First-principles data

Task: estimate the DFT-r2SCAN result for Al₂PtIrNi₂Ti₂ (P-4m2).
Answer: shortest Ti–Ir distance 2.60 angstrom, shortest Ti–Ni distance 2.60 angstrom, shortest Ni–Al distance 2.61 angstrom and shortest Pt–Al distance 2.62 angstrom

Task: estimate the DFT-r2SCAN result for SrNi5Ge2 (Immm).
Answer: D(EF) 0.59 per eV per atom

Q: What does DFT-r2SCAN give for Al₁₂AgSc₄ (Im-3m)?
A: The calculated band-gap energy is 0.00 eV.

Task: estimate the r²SCAN+U result for U₂MgBa₃O₉ (P-3m1).
Answer: bulk modulus 118 GPa

Task: estimate the DFT-r2SCAN result for skutterudite Rh₂Ge₃Se₃.
Answer: me* 1.20 m0

Task: estimate the DFT-r2SCAN result for Al₇Ag₁₆Y₆ (Fm-3m).
Answer: Y-4d N(EF) per eV per Y atom 0.95, Ag-4d N(EF) per eV per Ag atom 0.066 and Al-3p N(EF) per eV per Al atom 0.55

Task: estimate the r²SCAN+U result for MnNiFr₂F₆ (R3m).
Answer: average Bader volume of Fr 34.4 Å^3, average Bader volume of Ni 8.9 Å^3, average Bader volume of Mn 10.3 Å^3 and average Bader volume of F 14.1 Å^3

Q: What does DFT-r2SCAN give for Rh₅FeTi₂B₂ (P4/mbm)?
A: The magnetisation μ0M is 0.35 T and the spin polarisation at the Fermi level is -50 %.
As measured, it has a saturation moment per atom of 0.23 μB (5 K, at 7 T).

Task: estimate the DFT-r2SCAN result for MgRuPtGa (F-43m).
Answer: n(Ru 4d) per atom summed over filled states 7.8, band center ε_4d − EF of occupied Ru states -1.71 eV, n(Pt 5d) per atom summed over filled states 9.1, band center ε_5d − EF of occupied Pt states -3.68 eV, n(Ga 4s) per atom summed over filled states 1.2 and band center ε_4s − EF of occupied Ga states -7.34 eV

Q: What does r²SCAN+rVV10 give for Tl2BeCl4 (P21/m)?
A: The hole effective mass at 7° from the a axis is 0.68 m0, the hole eff. mass (7° from ab-plane normal) is 4.2 m0 and the m*h,b is 5.2 m0.

Q: What does r²SCAN+U give for PdCu₃Rb₂F₁₂ (R-3m)?
A: The shortest Cu–F distance is 1.90 angstrom, the shortest Pd–F distance is 1.92 angstrom and the shortest Rb–F distance is 2.96 angstrom.

Task: estimate the DFT-r2SCAN result for Yb₂RaF₈ (C2/m).
Answer: magnetic moment per atom 0.18 μB per atom

Task: estimate the DFT-r2SCAN result for Zn₁₅Cu₂Zr₂ (R-3m).
Answer: Vzz(Zr) -0.55 ×10²¹ V/m², quadrupole asymmetry parameter for zirconium 0.00, magnitude of e²qQ/h at the Zr site 2.36 MHz, position of the highest-frequency peak in the zirconium NQR spectrum 0.708 MHz, Vzz(Cu) -2.25 ×10²¹ V/m² and quadrupole asymmetry parameter for copper 0.00

Q: What does DFT-HSE06 give for Cs₂ZrB₂O₆ (R-3m)?
A: The calculated band-gap energy is 5.19 eV.

Task: estimate the DFT-r2SCAN result for Zr3Mn (Cmcm).
Answer: modulus of rigidity (G) 32.2 GPa, Young's modulus 86.1 GPa, Poisson's ratio ν 0.34, D_calc 6.40 g cm⁻³, bulk modulus (K) 88.0 GPa and universal anisotropy index A^U 0.29

Q: What does r²SCAN+rVV10 give for Bi₃AlCa₃ (Cmce)?
A: The E_form is -0.81 eV per atom.